Calculated properties

Mo3TiC2N2 [I4/mmm, tetragonal]
functional: HSE06
remark: doubtful: it includes the strain energy of another functional's geometry
ΔEf: -0.32 eV/atom

FeC2N2SeS [Cm]
functional: rVV10
remark: not the ground state
ΔEf: 0.18 eV/atom

dirubidium tetrachlorochromate (Rb2CrCl4) [I4/mmm, tetragonal]
functional: r2SCAN
ΔEf: -1.93 eV/atom

Nb2TiSi2 [P4/mbm, tetragonal]
functional: PBEsol
ΔEf: -0.83 eV/atom

Bi6In3CaSr2 [C2/m, monoclinic]
functional: vdW-DF-cx
ΔEf: -0.53 eV/atom

ZnAg2Ti [I4/mmm, tetragonal]
functional: r2SCAN
ΔEf: 0.02 eV/atom

Cd3Sn2SeTe4 [R-3m, rhombohedral]
functional: rVV10
ΔEf: -0.33 eV/atom

W2Ti2CN [Imm2, orthorhombic]
functional: SG4
ΔEf: -0.60 eV/atom

RhCaP [P6_3/mmc, hexagonal]
functional: HSE06
remark: doubtful: it includes the strain energy of another functional's geometry
ΔEf: -1.06 eV/atom

ordered HgSe0.75Te0.25 [Cm, monoclinic]
functional: r2SCAN
ΔEf: -0.23 eV/atom

Al4CuAg2Pt [P3m1, trigonal]
functional: vdW-DF3-opt2
ΔEf: -0.32 eV/atom

Cu3TaSe3Te [R3m]
functional: TM
ΔEf: -0.38 eV/atom